First-principles data

With DFT-r2SCAN, we obtain for Ag2In2Zr2Te3Se3 (space group Pm) a mean interatomic distance between tellurium and its 3 nearest neighbouring atoms of 2.956 Å and a mean interatomic distance between selenium and its 3 nearest neighbouring atoms of 2.676 Å.
Calculations on Sn2Ge2STe3 (space group Pm) with r2SCAN+rVV10 yield a mean interatomic distance between tellurium and its 3 nearest neighbouring atoms of 2.826 Å.
With r2SCAN+D3(BJ), we obtain for ordered HgTe0.5Se0.5 (space group Pmn21) a mean interatomic distance between tellurium and its 3 nearest neighbouring atoms of 2.761 Å.
With r2SCAN+D3(BJ), we obtain for GaAlTeS2 (space group Cmc21) a mean interatomic distance between tellurium and its 3 nearest neighbouring atoms of 2.636 Å.